First-principles data

bixbyite Sc2O3, interstitial Ta (Ta_i) by DD-RSH-CAM => distance from the Ta atom to its nearest neighbour, O (charge -1) 2.22 Å